compound	method	remark	result
a-ZrO2–Ta2O5–Al2O3 (67.5 mol% ZrO2, 22.5 mol% Ta2O5, 9.9 mol% Al2O3)	r²SCAN+rVV10	a learned potential made the glass	Born effective charge averaged over Al atoms 3.15 e; Born effective charge averaged over O atoms -2.44 e; Born effective charge averaged over Ta atoms 5.82 e; Born effective charge averaged over Zr atoms 5.19 e
a-Ge14Te36Se25S25 (at.%)	r²SCAN+rVV10	a learned potential made the glass	density 4.43 g/cm3